First-principles data

Q: What does r²SCAN+U+rVV10 give for NaTlMnCl₄ in No. 11?
A: The net magnetization is 0.00 μ_B/atom.

Task: estimate the r2SCAN result for Sr₃Pd₂Al₂ in No. 57.
Answer: E_f -0.56 eV atom⁻¹

Task: estimate the r²SCAN+rVV10 result for LaPtSb in P3m1.
Answer: La-site Vzz -2.33 ×10²¹ V/m², La-site field-gradient asymmetry parameter 0.00, La NQCC (absolute value) 11.6 MHz, frequency of the uppermost La NQR line 2.49 MHz, Sb-site Vzz -13.8 ×10²¹ V/m² and Sb-site field-gradient asymmetry parameter 0.00

Q: What does HSE06 give for ZrTiTe₃ in No. 36?
A: The calculated min. direct gap is 0.37 eV.

Task: estimate the r²SCAN+U result for rutile FeF₂.
Answer: number of 3d electrons per iron atom in filled states 6.1, barycentre of the filled part of the Fe 3d band referenced to the valence band edge Ev -3.24 eV, number of 2p electrons per fluorine atom in filled states 5.7 and barycentre of the filled part of the F 2p band referenced to the valence band edge Ev -5.42 eV

Q: What does r2SCAN give for Ca₂MgRh₄Ge₃ in No. 115?
A: The avg. Bader vol. (Ca) is 13.4 Å^3, the avg. Bader vol. (Mg) is 5.9 Å^3, the avg. Bader vol. (Rh) is 23.2 Å^3 and the avg. Bader vol. (Ge) is 18.2 Å^3.

Task: estimate the r2SCAN result for Sr2Au4In3Ga in P-4m2.
Answer: unscreened Drude plasma energy 5.01 eV, lowest principal unscreened plasma frequency 3.38 eV, lowest plasmon excitation energy 10.78 eV, localized surface plasmon resonance quality factor −ε1/ε2 at 633 nm 1.0, solar absorptance of an opaque sample 29 % and T_vis of a 10 nm film 31 %

Q: What does r2SCAN give for Ni₇AsP₂ in No. 139?
A: The E_f is -0.38 eV atom⁻¹.

Task: estimate the r²SCAN+rVV10 result for Sr₂YTe₃ in No. 12.
Answer: avg. Bader vol. (Sr) 20.2 Å^3, avg. Bader vol. (Y) 17.8 Å^3 and avg. Bader vol. (Te) 47.9 Å^3

Q: What does r2SCAN give for ZnIn₄ in No. 139?
A: The elastic tensor component C11 is 55.1 GPa, the elastic tensor component C12 is 38.9 GPa, the elastic tensor component C13 is 40.5 GPa, the elastic tensor component C33 is 51.6 GPa, the elastic tensor component C44 is 2.3 GPa and the elastic tensor component C66 is 5.0 GPa.

Q: What does r2SCAN give for LaMg₂Ag₂In₂ in No. 166?
A: The calculated E_gap is 0.00 eV.

Task: estimate the r2SCAN result for Nb₆MoRu in No. 200.
Answer: NN Nb–Nb separation 2.57 Å, distance between the nearest niobium and ruthenium atoms 2.89 Å and distance between the nearest niobium and molybdenum atoms 2.90 Å

Task: estimate the HSE06 result for Cu₂PdCl₄ in No. 87.
Answer: calculated E_gap 1.92 eV

Task: estimate the r2SCAN result for CaYPd2Si4 in Amm2.
Answer: number of 4d electrons per yttrium atom in filled states 2.1, mean energy of the filled yttrium 4d states measured from the Fermi level -2.66 eV, number of 4d electrons per palladium atom in filled states 9.3, mean energy of the filled palladium 4d states measured from the Fermi level -4.42 eV, number of 3p electrons per silicon atom in filled states 3.0 and mean energy of the filled silicon 3p states measured from the Fermi level -3.55 eV

Q: What does r2SCAN give for Ba₂Ta₁₅O₃₂ in No. 148 (remark: metallic, and in good metals electrons carry most of the heat)?
A: The K/G is 1.85, the speed of longitudinal sound waves is 5.20 km s⁻¹, the transverse wave speed cT is 2.92 km s⁻¹, the average acoustic velocity is 3.25 km s⁻¹, the ΘD is 414 K and the minimum lattice contribution to the thermal conductivity is 1.1 W m⁻¹ K⁻¹.

Task: estimate the r2SCAN result for LaNd₃Al₄O₁₂ in No. 155.
Answer: me* 0.87 m₀